PtAuAg10 [Cm, no. 8] by DFT-r2SCAN (remark: doubtful: it includes the strain energy of another functional's geometry) -> AuAg5–PtAg5 mixing energy (Amm2 endmembers as reference) -5.670 meV per atom